Simulation summary

compound; system; theory; remark; result
gas-phase reaction between Zn(C2H5)2 and CH3 yielding Zn(CH3CH)(C2H5) and CH4 by abstraction; -; PBE0-D3(BJ)//ωB97X-D3(BJ); -; enthalpy change from reactants to products at 298 K -42.9 kJ mol⁻¹
amorphous Ga2O3 (a-Ga2O3); "O atom (bonded to 4 Ga; to 3 Ga without the defect; 2.88 Å from the defect) at an O vacancy (charge +2; the missing O was bonded to 3 Ga; nearest metals Ga at 2.3 Å, Ga at 2.4 Å, Ga at 2.7 Å, Ga at 3.0 Å and Ga at 3.3 Å)"; LAK on r2SCAN geometries; "such values missed their lab check; a learned potential made the glass; the sign means little, as η is near 1"; ¹⁷O quadrupolar coupling constant C_Q 2.16 MHz